Simulation summary

rhombohedral Ti2Ru3Sb2 (R3m) | hybrid DFT (HSE06) | lowest optical phonon at the zone centre (negative if imaginary) 124.6 cm⁻¹
CdI2-type NiO2, -0.8% [1-100] uniaxial strain | SevenNet-0+D3(BJ) (machine-learned potential) | lowest optical phonon at the zone centre (negative if imaginary) 364.2 cm⁻¹